Simulation summary

DFT (r2SCAN) predicts that orthorhombic TiRu3O8(010) surface (No. 71) has a work function of 5.96 eV.